DFT results

α-cristobalite SiO₂(101) with 2.4 OTMS and 2.4 OH per nm², reaction O-H* + AlMe3 → O-AlMe2* + CH4 (first ligand exchange), simulation box cross-sectional area: 1.63 nm2
functional: HSE06-D3(BJ)//r²SCAN+rVV10
remark: not checked against measurements; includes a rearrangement after desorption
gaseous product desorption energy: -0.20 eV